Q: What does G0W0 from r²SCAN give for tetragonal GaTiN2 (space group P4/mmm) (start: r²SCAN)?
A: The quasiparticle weight Z at the Fermi level by G0W0 from r2SCAN is 0.62, the narrowing of the bands at the Fermi level by G0W0 from r2SCAN is 5 % and the occupied bandwidth by G0W0 from r2SCAN is 11.33 eV.

Q: What does G0W0 from r²SCAN give for tetragonal MnAl3 (space group I4/mmm) (start: r²SCAN)?
A: The quasiparticle weight Z at the Fermi level by G0W0 from r2SCAN is 0.68, the narrowing of the bands at the Fermi level by G0W0 from r2SCAN is 5 % and the occupied bandwidth by G0W0 from r2SCAN is 11.84 eV.

Q: What does G0W0 from r²SCAN give for tetragonal HfCoGa5 (space group P4/mmm) (start: r²SCAN)?
A: The quasiparticle weight Z at the Fermi level by G0W0 from r2SCAN is 0.71, the narrowing of the bands at the Fermi level by G0W0 from r2SCAN is 16 % and the occupied bandwidth by G0W0 from r2SCAN is 12.41 eV.